With r2SCAN+rVV10, we obtain for Au₂BaBr₈ (space group I422) a mean Bader charge (Ba) of 1.57 e, a mean Bader charge (Au) of 0.57 e and a mean Bader charge (Br) of -0.34 e. With r2SCAN+rVV10, we obtain for C₁₁H₁₄ClNO₂ (space group P2₁) a mean Bader charge (C) of 0.22 e, a mean Bader charge (H) of 0.12 e, a mean Bader charge (O) of -1.23 e, a mean Bader charge (N) of -1.32 e and a mean Bader charge (Cl) of -0.26 e. With r²SCAN, we obtain for RuTbAsO (space group P4/nmm) a mean Bader charge (Tb) of 2.08 e, a mean Bader charge (Ru) of -0.23 e, a mean Bader charge (As) of -0.45 e and a mean Bader charge (O) of -1.40 e. With r2SCAN+rVV10, we obtain for C₅H₉NO₂ (space group P2₁2₁2₁) a mean Bader charge (C) of 0.49 e, a mean Bader charge (H) of 0.14 e, a mean Bader charge (O) of -1.19 e and a mean Bader charge (N) of -1.37 e. Calculations on Bi2ZnPdO6 (space group R3) with r²SCAN yield a mean Bader charge (Bi) of 1.95 e, a mean Bader charge (Zn) of 1.40 e, a mean Bader charge (Pd) of 1.45 e and a mean Bader charge (O) of -1.12 e. With r2SCAN+U+rVV10, we obtain for MnOHBr (space group P6₃mc) a mean Bader charge (Mn) of 1.48 e, a mean Bader charge (O) of -1.35 e, a mean Bader charge (H) of 0.58 e and a mean Bader charge (Br) of -0.72 e. Calculations on ZnHf₄C₃ (space group P6₃/mmc) with r²SCAN yield a mean Bader charge (Hf) of 1.87 e, a mean Bader charge (Zn) of -1.06 e and a mean Bader charge (C) of -2.14 e. With r2SCAN+rVV10, we obtain for CHLiO₂ (space group C2/c) a mean Bader charge (Li) of 0.90 e, a mean Bader charge (H) of 0.05 e, a mean Bader charge (C) of 1.74 e and a mean Bader charge (O) of -1.35 e. Calculations on NiMgSc (space group Cmcm) with r²SCAN yield a mean Bader charge (Sc) of 1.45 e, a mean Bader charge (Mg) of 0.37 e and a mean Bader charge (Ni) of -1.81 e. Calculations on orthorhombic Co₂P with r²SCAN yield a mean Bader charge (Co) of 0.25 e and a mean Bader charge (P) of -0.49 e. With r²SCAN, we obtain for SnCa₃S₄ (space group P4/mmm) a mean Bader charge (Ca) of 1.52 e, a mean Bader charge (Sn) of 1.05 e and a mean Bader charge (S) of -1.41 e. With r²SCAN, we obtain for Ba₃C₂N₄ (space group Immm) a mean Bader charge (Ba) of 1.21 e, a mean Bader charge (C) of 1.40 e and a mean Bader charge (N) of -1.61 e. With r2SCAN+U, we obtain for CuCaBa₂Sb₂F₁₄ (space group C2/c) a mean Bader charge (Ba) of 1.76 e, a mean Bader charge (Ca) of 1.71 e, a mean Bader charge (Cu) of 1.40 e, a mean Bader charge (Sb) of 2.24 e and a mean Bader charge (F) of -0.79 e. With r²SCAN, we obtain for Sc₃SiN₂ (space group P6₃/mmc) a mean Bader charge (Sc) of 1.72 e, a mean Bader charge (Si) of -1.28 e and a mean Bader charge (N) of -1.93 e. Calculations on Cr2RhIr (space group Cmmm) with r²SCAN yield a mean Bader charge (Cr) of 0.88 e, a mean Bader charge (Rh) of -0.71 e and a mean Bader charge (Ir) of -1.05 e. Calculations on Pd₄YCa₃ (space group P4/mmm) with r²SCAN yield a mean Bader charge (Ca) of 1.34 e, a mean Bader charge (Y) of 1.66 e and a mean Bader charge (Pd) of -1.42 e. With r²SCAN, we obtain for AlZnTlF₆ (space group Imma) a mean Bader charge (Tl) of 0.92 e, a mean Bader charge (Zn) of 1.53 e, a mean Bader charge (Al) of 2.64 e and a mean Bader charge (F) of -0.85 e. Calculations on Zn₁₁AgSc (space group C2/m) with r²SCAN yield a mean Bader charge (Sc) of 1.53 e, a mean Bader charge (Ag) of -0.57 e and a mean Bader charge (Zn) of -0.09 e. With r²SCAN, we obtain for Rh₆SrSb₄ (space group P-6m2) a mean Bader charge (Sr) of 1.37 e, a mean Bader charge (Rh) of -0.45 e and a mean Bader charge (Sb) of 0.33 e. Calculations on La₃TlRb₄O₈ (space group R-3m) with r²SCAN yield a mean Bader charge (Rb) of 0.81 e, a mean Bader charge (Tl) of 1.41 e, a mean Bader charge (La) of 2.06 e and a mean Bader charge (O) of -1.36 e. With r²SCAN, we obtain for Al₇Y₁₂As (space group I4/mcm) a mean Bader charge (Y) of 1.40 e, a mean Bader charge (Al) of -2.11 e and a mean Bader charge (As) of -1.98 e. Calculations on BaTiO3 (space group C2221) with r²SCAN yield a mean Bader charge (Ba) of 1.59 e, a mean Bader charge (Ti) of 2.29 e and a mean Bader charge (O) of -1.29 e. With r²SCAN, we obtain for ZnSnS₂O₈ (space group R-3) a mean Bader charge (Zn) of 1.50 e, a mean Bader charge (Sn) of 1.60 e, a mean Bader charge (S) of 4.06 e and a mean Bader charge (O) of -1.40 e. Calculations on TlInGaBr3 (space group P21/m) with r2SCAN+rVV10 yield a mean Bader charge (Tl) of 0.67 e, a mean Bader charge (In) of 0.72 e, a mean Bader charge (Ga) of 0.54 e and a mean Bader charge (Br) of -0.65 e.